Calculated properties

crystal & space group & system & functional & result \\
\hline
tetragonal Mn-Co-Pt compound MnCoPt$_{6}$ & P4/mmm & [001], [100] shear strain component = +6.75% & LDA & mean density of states in a window of roughly ±0.2 eV centred on E$_{F}$ 1.339 states/eV per atom; spin polarization near E$_{F}$ -28.93 %; maximum site-projected spin moment 3.528 μB \\
orthorhombic TaV$_{2}$CN$_{2}$ & Amm2 & under biaxial strain of -2.4% in the (001) plane, other dimensions fixed & GGA-PBE & mean density of states in a window of roughly ±0.2 eV centred on E$_{F}$ 0.570 states/eV per atom; ΔE vs. the undeformed cell 30.23 meV per atom; direction-averaged in-plane stress σ$_{ip}$ (positive for tension) -21.83 GPa \\